Simulation summary

the gas-phase protolysis ZrF4 + N2H4 → Zr(NH2NH)F3 + HF | PW6B95-D3(BJ)//ωB97X-D3(BJ) (remark: the same calculation in ωB97M-V missed its lab check on activation energies; the saddle lies below the separated products) | singlet TS enthalpy relative to isolated reactants (T = 298 K): 34.5 kJ mol⁻¹
gas-phase abstraction pathway from CuCl + SiH3 to Cu + SiH3Cl | PBE0-D3(BJ)//ωB97X-D3(BJ) (remark: the same calculation in ωB97M-V missed its lab check on activation energies) | activation enthalpy at 298 K relative to the separated reactants on the doublet surface: -76.5 kJ mol⁻¹
gas-phase reaction WOCl4 + HF → WOFCl3 + HCl | ωB97M-V//PBE0-D3(BJ) (remark: not checked against measurements; the barrier from the reactants' complex may be much higher) | Δ‡H (one step, 298 K, from separated reactants): 21.4 kJ mol⁻¹ | Δ‡G (one step, 298 K, 1 bar, from separated reactants): 64 kJ mol⁻¹ | Δ‡G (one step, 500 K, 1 bar, from separated reactants): 93 kJ mol⁻¹ | Δ‡G (one step, 700 K, 1 bar, from separated reactants): 122 kJ mol⁻¹
gas-phase reaction MoO2Br2 + Si(OOH)(OSiH3)3 → MoO(OOSi(OSiH3)3)(OH)Br2, second reactant: a molecular model of a hydroperoxide; surface modeled: silica | PBE0-D3(BJ)//ωB97X-D3(BJ) (remark: not checked against measurements; another of the model's groups binds in the highest saddle, which may lie too low) | singlet TS enthalpy relative to isolated reactants (T = 298 K): 48.8 kJ mol⁻¹
gas-phase reaction BiH2(SMe) → BiH + MeSH | CCSD(T)//PBE0-D3(BJ) (remark: not checked against measurements; the products need a change of spin) | one-step activation enthalpy at 298 K: 114.7 kJ mol⁻¹
gas-phase insertion WH2Cp2 + SiH2 → WH(SiH3)Cp2 | r²SCAN-D4//ωB97X-D3(BJ) (remark: the same calculation in ωB97M-V missed its lab check on activation energies) | singlet TS enthalpy relative to isolated reactants (T = 298 K): -103.3 kJ mol⁻¹
gas-phase reaction AlH2(CH3CH(CH3)O) → AlH3 + CH3C(CH3)O | ωB97M-V//PBE0-D3(BJ) (remark: this method missed its lab check on main-group barriers; the saddle lies below the separated products) | ΔH‡(298 K), single step: 126.3 kJ mol⁻¹
the gas-phase reaction Ti(N(CH3)2)4 → Ti(CH3NCH2)(N(CH3)2)2 + HN(CH3)2 | r²SCAN+rVV10//PBE0-D3(BJ) (remark: the same calculation in ωB97M-V missed its lab check on main-group barriers; the saddle lies below the separated products) | ΔH‡(298 K), single step: 136.8 kJ mol⁻¹
gas-phase reaction MoCp(allyl)(CO)2 + NH3 → Mo(allyl)(NH2)(CO)2 + CpH | ωB97M(2)//PBE0-D3(BJ) (remark: not checked against measurements; the barrier from the reactants' complex may be much higher) | Δ‡H (one step, 298 K, from separated reactants): 232.4 kJ mol⁻¹
gas-phase reaction SiH2Cl2 + H2O → SiHCl2(OH) + H2 | ωB97M-V//PBE0-D3(BJ) (remark: not checked against measurements; the barrier from the reactants' complex may be much higher) | Δ‡H (one step, 298 K, from separated reactants): 132.4 kJ mol⁻¹ | Δ‡G (one step, 298 K, 1 bar, from separated reactants): 175 kJ mol⁻¹ | Δ‡G (one step, 500 K, 1 bar, from separated reactants): 204 kJ mol⁻¹ | Δ‡G (one step, 700 K, 1 bar, from separated reactants): 234 kJ mol⁻¹
ligand-exchange pathway from SiHCl3 + SiH3N(CH3)2 to SiHCl2N(CH3)2 + SiH3Cl in the gas phase | PBE0-D3(BJ)//ωB97X-D3(BJ) (remark: not checked against measurements; part of the path wasn't followed, so the barrier may be higher) | singlet TS enthalpy relative to isolated reactants (T = 298 K): 41.5 kJ mol⁻¹
homogeneous gas-phase protolytic reaction between HfF4 and HCOOH producing Hf(HCOO)F3 and HF | ωB97M-V//ωB97X-D3(BJ) (remark: this method missed its lab check on activation energies; the saddle lies below the separated products) | singlet TS enthalpy relative to isolated reactants (T = 298 K): -19.5 kJ mol⁻¹
gas-phase oxidative addition Rh(C2H4)2(acac) + NH3 → RhH(C2H4)2(acac)(NH2), acac: acetylacetonate | r²SCAN-D4//ωB97X-D3(BJ) (remark: the same calculation in ωB97M-V missed its lab check on activation energies) | singlet TS enthalpy relative to isolated reactants (T = 298 K): 139.7 kJ mol⁻¹
gas-phase reaction HfCp(NMe2)3 + H2O → HfCp(NMe2)2(OH) + HNMe2 | ωB97M(2)//PBE0-D3(BJ) (remark: not checked against measurements; the reactants first form a complex; the barrier from the reactants' complex may be much higher) | Δ‡H (one step, 298 K, from separated reactants): -10.5 kJ mol⁻¹
the gas-phase reaction Ge(OtBu)4 + NH3 → Ge(NH2)(OtBu)3 + tBuOH | ωB97M-V//PBE0-D3(BJ) (remark: not checked against measurements; the barrier from the reactants' complex may be much higher) | Δ‡H (one step, 298 K, from separated reactants): 111.3 kJ mol⁻¹ | Δ‡G (one step, 298 K, 1 bar, from separated reactants): 158 kJ mol⁻¹ | Δ‡G (one step, 500 K, 1 bar, from separated reactants): 189 kJ mol⁻¹ | Δ‡G (one step, 700 K, 1 bar, from separated reactants): 219 kJ mol⁻¹
SiHCl3 + Si2H6 → SiH3SiCl3 + SiH4 (silylation, gas phase) | ωB97M-V//ωB97X-D3(BJ) (remark: not checked against measurements) | singlet TS enthalpy relative to isolated reactants (T = 298 K): 258.3 kJ mol⁻¹
the gas-phase insertion NbH3Cp2 + SiH2 → NbH2(SiH3)Cp2 | ωB97M-V//ωB97X-D3(BJ) (remark: this method missed its lab check on activation energies) | singlet TS enthalpy relative to isolated reactants (T = 298 K): -92.1 kJ mol⁻¹
ligand-exchange pathway from SiBr4 + Al(CH3)3 to SiBr3CH3 + Al(CH3)2Br in the gas phase | PW6B95-D3(BJ)//ωB97X-D3(BJ) (remark: not checked against measurements) | singlet TS enthalpy relative to isolated reactants (T = 298 K): 65.6 kJ mol⁻¹
gas-phase silylation NiCp2 + SiH4 → Ni(SiH3)Cp + CpH | PW6B95-D3(BJ)//ωB97X-D3(BJ) (remark: not checked against measurements) | transition-state enthalpy relative to the separated reactants at 298 K for the triplet pathway: 163.7 kJ mol⁻¹
gas-phase reaction Hf(N(CH3)2)3Cp → HfH(N(CH3)2)2Cp + CH3NCH2 | ωB97M(2)//PBE0-D3(BJ) (remark: the same calculation in ωB97M-V missed its lab check on main-group barriers) | ΔH‡(298 K), single step: 186.7 kJ mol⁻¹
the gas-phase reaction AsI3 + H2O → AsI2(OH) + HI | ωB97M-V//PBE0-D3(BJ) (remark: not checked against measurements; the barrier from the reactants' complex may be much higher) | Δ‡H (one step, 298 K, from separated reactants): 72.9 kJ mol⁻¹ | Δ‡G (one step, 298 K, 1 bar, from separated reactants): 114 kJ mol⁻¹ | Δ‡G (one step, 500 K, 1 bar, from separated reactants): 143 kJ mol⁻¹ | Δ‡G (one step, 700 K, 1 bar, from separated reactants): 172 kJ mol⁻¹
ligand-exchange pathway from NbF5 + SiH2I2 to NbF4I + SiH2FI in the gas phase | ωB97M-V//ωB97X-D3(BJ) (remark: not checked against measurements) | singlet TS enthalpy relative to isolated reactants (T = 298 K): 46.0 kJ mol⁻¹
the gas-phase reaction ScBr3 + H2O → ScBr2(OH) + HBr | PBE0-D3(BJ) (remark: not checked against measurements; the saddle lies below the separated products; the reactants first form a complex; the barrier from the reactants' complex may be much higher) | Δ‡H (one step, 298 K, from separated reactants): -19.6 kJ mol⁻¹ | entropy of activation at 298 K and 1 bar (elementary step, from separated reactants): -123 J/(mol K)
gas-phase reaction Zr(NHtBu)4 → Zr(NH2)(NHtBu)3 + Me2C=CH2 | ωB97M(2)//PBE0-D3(BJ) (remark: not checked against measurements) | one-step activation enthalpy at 298 K: 280.6 kJ mol⁻¹
ligand-exchange pathway from RuOF4 + Al(CH3)3 to RuO(CH3)F3 + Al(CH3)2F in the gas phase | PBE0-D3(BJ)//ωB97X-D3(BJ) (ωB97X-V for some structures) (remark: not checked against measurements) | singlet TS enthalpy relative to isolated reactants (T = 298 K): -32.9 kJ mol⁻¹
gas-phase reaction MoH2Cp2 + cyclo[OSiH2OSiH2] → MoH(OSiH2OSiH3)Cp2, second reactant: a molecular model of a siloxane ring of two Si; surface modeled: silica | r²SCAN-D4//ωB97X-D3(BJ) (remark: not checked against measurements) | singlet TS enthalpy relative to isolated reactants (T = 298 K): 137.7 kJ mol⁻¹
gas-phase reaction PdCp(allyl) + H2 → PdCpH + propene | ωB97M(2)//PBE0-D3(BJ) (remark: not checked against measurements; oxidative addition wasn't searched) | Δ‡H (one step, 298 K, from separated reactants): 145.6 kJ mol⁻¹
the gas-phase reaction RuBr3 + SiH4 → RuHBr2 + SiH3Br | r²SCAN-D4//PBE0-D3(BJ) (remark: not checked against measurements; oxidative addition wasn't searched) | Δ‡H (one step, 298 K, from separated reactants): -9.7 kJ mol⁻¹
gas-phase reaction Al(CH3CH(CH2)CH3)Br2 → AlHBr2 + CH3C(CH2)CH3 | rev-vdW-DF2//PBE0-D3(BJ) (remark: the same calculation in ωB97M-V missed its lab check on main-group barriers; the saddle lies below the separated products) | ΔH‡(298 K), single step: 98.1 kJ mol⁻¹
the gas-phase ligand exchange Cu(iPr-amd) + SiH2Cl2 → CuCl + SiH2ClN(C(CH3)(NCH(CH3)2))(CH(CH3)2), iPr-amd: N,N'-diisopropylacetamidinate | PW6B95-D3(BJ)//ωB97X-D3(BJ) (remark: not checked against measurements; a lower saddle may exist) | singlet TS enthalpy relative to isolated reactants (T = 298 K): -46.9 kJ mol⁻¹
gas-phase reaction SnMe3(NEtMe) → SnHMe3 + MeN=CHMe | ωB97M-V//PBE0-D3(BJ) (remark: not checked against measurements) | one-step activation enthalpy at 298 K: 243.1 kJ mol⁻¹ | Gibbs free energy of activation at 298 K and 1 bar (one step): 245 kJ mol⁻¹ | Gibbs free energy of activation at 500 K and 1 bar (one step): 245 kJ mol⁻¹ | Gibbs free energy of activation at 700 K and 1 bar (one step): 245 kJ mol⁻¹
gas-phase reaction Si(OCH3)3(CH2CH2CH3) + SiH3OH → Si(OCH3)2(OSiH3)(CH2CH2CH3) + CH3OH, second reactant: a molecular model of a lone silanol, in its smallest model; surface modeled: silica | PBE0-D3(BJ)//ωB97X-D3(BJ) (remark: not checked against measurements) | singlet TS enthalpy relative to isolated reactants (T = 298 K): 68.5 kJ mol⁻¹